rubidium aluminate(110) (space group I-42d, no. 122), 7.9 Å film | r²SCAN | ionization potential: 4.9 eV
Ca2LuO6Sb(11-20) (space group R-3, no. 148), 11.4 Å film | r²SCAN | ionization potential: 5.9 eV
KF (space group Pm-3m), (110) surface, 9.0 Å film | HLE17 | ionization potential: 7.1 eV [experimental value: KF (Fm-3m): ionisation energy 10.44 eV (photoelectric threshold)]
Al2GaSb3(010) (space group Cc, no. 9), 6.5 Å film | HISS+SOC | ionization potential: 5.4 eV
CsVSe2 (space group C2/c), (001) surface, 5.3 Å film | PBEsol+SOC | ionization potential: 4.3 eV
Tl4InI5, (010) film, about 10 Å thick, with Ag for the outermost In | HISS | ionization potential: 5.6 eV
AsNaRb2(11-20) (space group P6_3/mmc, no. 194), 10.8 Å film | HSEsol | ionization potential: 2.8 eV
Cs2ScCoBr6 (space group P-3m1), (10-10) surface, 13.1 Å film | LDA | ionization potential: 3.2 eV
IrPTe(001) (space group P2_13, no. 198), 12.0 Å film | LDA | ionization potential: 5.2 eV
Pb6STe5 (space group P-3m1), (10-10) surface, 3.9 Å film | PBEsol | ionization potential: 4.5 eV
Ra2Sn (space group Fm-3m), (111) surface, 19.6 Å film | HSE06 | ionization potential: 2.2 eV
Hf2N2Se(010) (space group Immm, no. 71), 12.3 Å film | r2SCAN+D3(BJ) | ionization potential: 5.5 eV
InGa3N2Sb2 (space group Cm), (010) surface, 5.7 Å film | r2SCAN+SOC | ionization potential: 5.1 eV
CrClBr2 (space group C2/m), sheet, 1 layer | LDA | ionization potential: 6.4 eV
SnGe (space group P63mc), (10-10) surface, 3.7 Å film, hydrogen-capped | HSE12s (remark: doubtful: this k-mesh is coarse for a metal) | ionization potential: 5.2 eV
BaAgSF (space group P4/nmm), (100) surface, 16.8 Å film | AM05 | ionization potential: 3.8 eV
MgMn2O8 (space group P-3m1, no. 164), two-dimensional structure, 3 layers | LDA+U | ionization potential: 8.5 eV
Ge (space group P43212), (100) surface, 5.9 Å film, hydrogen-capped | HSE06 | ionization potential: 5.5 eV
HfPt4S4Se6 (space group C2/m, no. 12), two-dimensional structure, 2 layers | rVV10 | ionization potential: 5.5 eV
BiCuS3Sr(010) (space group P2_1/m, no. 11), 3.9 Å film | HSE06 | ionization potential: 5.1 eV
AuOY(100) (space group P4/nmm, no. 129), 7.6 Å film | r2SCAN+rVV10 | ionization potential: 4.0 eV
SSb2Te2 (space group R-3m, no. 166), two-dimensional structure, 2 layers | HISS | ionization potential: 5.2 eV
Al3As2Sb (space group P63mc), (10-10) surface, 10.7 Å film | HSE06 | ionization potential: 5.2 eV
Al2CS (space group I-42d), (110) surface, 7.1 Å film | r2SCAN+D3(BJ) | ionization potential: 5.3 eV